First-principles data

Task: estimate the HSE06 result for the (11-20) ordered Ga0.5Al0.5As surface in P-3m1, trigonal (11.2 Å thick film).
Answer: work function 5.73 eV

Task: estimate the PET-OMat-S (machine-learned potential) result for a Pt dopant on a Ni site (Pt_Ni) (next to 2 In, 6 Ni and 3 Sb) in In2 Ni6 Sb1 Sn1 in P-6m2, hexagonal (1 of 24 replaced).
Answer: substitution energy 0.36 eV